Simulation summary

Crystal, Space group, System, Functional, Result
HfMoSi, Pnma, +6.75% shear strain between [010] and [001], PET-MAD-S 1.6 (machine-learned potential), energy difference ΔE with respect to the unstrained lattice 29.65 meV/atom; shear stress σs 8.568 GPa
W3S5Se, -, "sheet, +2.25% uniaxial strain along a shortest lattice vector", GGA-PBEsol, energy difference ΔE with respect to the unstrained lattice 5.960 meV/atom; uniaxial stress (tension positive) 2.957 N/m
Hf3ZrO8, Amm2, +2% uniaxial strain along [001], MACE-MPA-0 (machine-learned potential), energy difference ΔE with respect to the unstrained lattice 3.397 meV/atom; longitudinal stress in uniaxial tension (+) or compression (−) 4.596 GPa
Heusler Ni2MnSn, -, (111) in-plane biaxial strain of -0.8%, MACE-MPA-0 (machine-learned potential), energy difference ΔE with respect to the unstrained lattice 1.705 meV/atom; direction-averaged in-plane stress σip (positive for tension) -2.479 GPa
rock salt AgF, Fm-3m, -1.2% [001] uniaxial strain, PET-MAD-S 1.6 (machine-learned potential), energy difference ΔE with respect to the unstrained lattice 0.177 meV/atom; longitudinal stress in uniaxial tension (+) or compression (−) -0.409 GPa
MgLa2O4, I4/mmm, +1.6% biaxial strain in the (001) plane, GGA-PBEsol, energy difference ΔE with respect to the unstrained lattice 4.943 meV/atom; direction-averaged in-plane stress σip (positive for tension) 3.608 GPa
tetragonal IrCo2Pt, I-4m2, (100) in-plane biaxial strain of -0.5%, SevenNet-0 (machine-learned potential), energy difference ΔE with respect to the unstrained lattice 0.247 meV/atom; direction-averaged in-plane stress σip (positive for tension) -0.599 GPa
monoclinic V6CN5, P2/m, (001) in-plane biaxial strain of +2%, PET-MAD-S 1.6 (machine-learned potential), energy difference ΔE with respect to the unstrained lattice 7.659 meV/atom; direction-averaged in-plane stress σip (positive for tension) 6.885 GPa